| Formula | Space group | Theory | Mean Pd Bader volume [Å³] | Mean Bi Bader volume [Å³] | Mean Se Bader volume [Å³] |
|---|---|---|---|---|---|
| Pd$_5$BiSe | P4/mmm | r2SCAN | 17.3 | 19.4 | 16.3 |